DFT results

Q: What does PET-MAD-S 1.6 (machine-learned potential) give for SrIrSiGe2 [Fmm2]?
A: The cell volume per atom is 19.5 Å³ per atom.

Q: What does HSE03 give for Mg2C3 [C2/m]?
A: The calculated band gap Eg is 2.18 eV.

Task: estimate the HSE06 hybrid DFT result for the (11-20) facet of Ga3BN2P2 [P3m1] (6.7-Å-thick slab).
Answer: calculated lowest direct bandgap 2.079 eV

Q: What does DFT-LDA give for an atomically thin sheet of TaSn3S4Se4 [Pm] (3L)?
A: The work function φ is 5.75 eV.